DFT results

CH3CH(CH3)NCHCNC(CH2)CH3_ad → CH3CH(CH2)NCHCNC(CH2)CH3_ad + H_ad on δ-Ni2Si (100) (Ni-terminated, axes b < a < c)
functional: optB88-vdW//rev-vdW-DF2
remark: the same calculation in rev-vdW-DF2 missed its lab check
forward activation barrier from the adsorbed reactant: 1.06 eV

amorphous HfSiO4, one Ar atom, at one cell's lowest site, centred 2.63 Å from the nearest atom of the undisturbed glass, closest contact Ar to O 2.77 Å
functional: r2SCAN+rVV10
remark: not checked against measurements; a learned potential made the glass
E(host + dissolved gas) − E(host) − E(free gas): 0.03 eV
ΔZPE of dissolution: 0.02 eV

bixbyite In2O3 (Ia-3), Ar migration by the interstitial mechanism, path: the lowest for long-range travel, charge 0
functional: HSE06
remark: not checked against measurements
lowest principal value of the elastic dipole difference, saddle point minus orientation-averaged ground state (positive = expansive): -10.2 eV
ΔP_2 (ΔP_1 ≤ ΔP_2 ≤ ΔP_3), principal values of the saddle-point elastic dipole minus the orientation-averaged ground-state dipole, positive = expansive: 6.0 eV
largest principal value of the saddle-point elastic dipole tensor relative to the orientationally averaged ground-state dipole tensor (positive for lattice expansion): 8.9 eV

RhCl* dissociation to Rh* and Cl* on Rh(211) at a preadsorbed O coverage of 7.5 nm⁻², in-plane cell area 1.07 nm²
functional: harmonic transition-state theory on rev-vdW-DF2
remark: this method missed its lab check on clean surfaces' barriers; the layer rearranges into a higher form than its reference, and a lower one may exist; the barrier may be far too high, as the path may not begin at the reactant's lowest pose; the surface itself rearranges
log10 of the forward rate constant in s⁻¹ at 200 °C: 4.7
log10 of the forward rate constant in s⁻¹ at 300 °C: 6.1
log10 of the forward rate constant in s⁻¹ at 400 °C: 7.1

2H-AlN, Mn incorporated on the Al sublattice (Mn_Al), net charge: +2, number of unpaired electrons: 2
functional: r2SCAN
distance between Mn and its 3 nearest N neighbours: 1.81 angstrom
stretching force constant between manganese and each of its 3 nearest nitrogen atoms: 13.4 eV/Å²
interatomic distance r(Mn–N) to the 4th closest N atom: 1.82 angstrom
Mn–N stretching force constant for the 4th nearest N atom: 12.3 eV/Å²

TiN(111) surface with a full O monolayer at bulk-continuation N sites, one in three O present as O-H, reaction Mo(CO)6 → Mo(CO)5* + CO, A = 0.93 nm² per cell
functional: optB88-vdW//r2SCAN+rVV10
remark: not checked against measurements
E(adsorbed products) − E(separated reactants): -0.12 eV
overall reaction energy, separated reactants to separated products: 0.26 eV
gaseous product desorption energy: 0.38 eV

amorphous HfO2 surface with an OH density of 6.7 nm⁻², 1-hexyne adsorbed, A = 1.19 nm² per cell
functional: rev-vdW-DF2//r2SCAN+rVV10
remark: not checked against measurements; one patch of a glass that a learned potential made
ΔE_ads for the molecularly adsorbed state (negative = stable): -0.86 eV

free pair of neutral neon and sodium atoms, state: lowest found, energy reference: free atoms
functional: scalar-relativistic ωB97M-V
remark: not checked against measurements
E_int at R = 0.8 Å: 83.19 eV
E_int at R = 0.9 Å: 56.34 eV
E_int at R = 1 Å: 35.11 eV
E_int at R = 1.1 Å: 21.56 eV
E_int at R = 1.2 Å: 13.26 eV
E_int at R = 1.3 Å: 8.189 eV